Computed values

Calculations on BaLiMg in P4₁22 with r²SCAN yield a heat of formation of -0.03 eV atom⁻¹.